Simulation summary

Formula; Space group; Case; Method; Remark; Result
ZnSc4; No. 139; -; r2SCAN; the magnetic order is undecided; "maximum local magnetic moment 0.61 μ_B; magnetization 0.28 T; magnitude of the spin polarization at the Fermi level 13 %; min(E_non-FM) − EFM -1 meV per magnetic atom"
Sn4Pt; No. 68; -; PBEsol; -; "D_calc 9.48 g/cm^3; E_hull (compound itself excluded from the hull) -34 meV per atom; Fermi-level density of states 0.31 per eV per atom"
MgV4Os5; P4/mmm; -; r2SCAN; -; "degree of current spin polarization (negative when minority-spin dominated) 6 %; lowest plasma frequency ωp along any direction 0.77 eV; largest principal value of the plasma frequency tensor 4.62 eV; resistivity × mean free path (ρλ) 13.5 10⁻¹⁶ Ω m²; resistivity × electron MFP, best axis 9.2 10⁻¹⁶ Ω m²; highest ρλ among the transport axes 225.6 10⁻¹⁶ Ω m²"
zinc-blende BeS; -; -; r2SCAN; -; "largest eigenvalue of κ_lat (r2SCAN, phonon BTE, T = 300 K) 150.09 W/m·K; r2SCAN gain in phonon thermal conductivity at 300 K with all elements monoisotopic 8.4 %"
CaSiTeO6; P312; -; revTPSS; -; calculated minimum vertical gap between the valence and conduction bands 3.92 eV
Sr3Al3N5; P-1; (-111) surface; r2SCAN; -; γ_surf 1.2 J m⁻²
CdGaSbTe; R3m; -; r2SCAN+rVV10; -; E_form -0.3 eV atom⁻¹
Ba4SbCl5; No. 71; -; HSEsol; -; "calculated minimum vertical gap between the valence and conduction bands 1.84 eV; calculated band gap including spin-orbit coupling 1.75 eV; D_calc 3.82 g/cm^3; E_hull (compound itself excluded from the hull) 60 meV per atom"